{"formula": "adsorbed SiH4 on Si-terminated Mo3Si(110) carrying 5.9 pre-adsorbed I per nm²", "case": "periodic surface cell of 1.35 square nanometres", "xc": "optB88-vdW//rev-vdW-DF2", "remark": "a rough estimate, and no saddle", "penetration barrier through the adlayer, relative to the gas-phase molecule [eV]": 1.06}
{"formula": "MoF5 at Si-terminated MoSi2(112) (tetragonal polymorph) precovered by 6.5 CH3 per nm²", "case": "periodic surface cell of 1.24 square nanometres", "xc": "RPBE//rev-vdW-DF2", "remark": "the layer has a lower arrangement that the search missed; may include a further rebuilding of the surface; a rough estimate, and no saddle", "penetration barrier through the adlayer, relative to the gas-phase molecule [eV]": 1.52}
{"formula": "AlH(CH3)2 adsorbed on Al/Co-terminated CoAl(110) precovered with 6.6 CH3 per nm²", "case": "0.91 nm² cell", "xc": "r2SCAN+rVV10//rev-vdW-DF2", "remark": "the slab's lower magnetic state isn't used; a rough estimate, and no saddle", "penetration barrier through the adlayer, relative to the gas-phase molecule [eV]": 0.25}
{"formula": "AlH(CH3)2 adsorbed on Al-terminated Al3Ta(110) precovered with 8.6 CH3O per nm²", "case": "1.4 nm² cell", "xc": "optB88-vdW//rev-vdW-DF2", "remark": "the layer has a lower arrangement that the search missed; a rough estimate, and no saddle; the path's top lies elsewhere", "penetration barrier through the adlayer, relative to the gas-phase molecule [eV]": 0.64}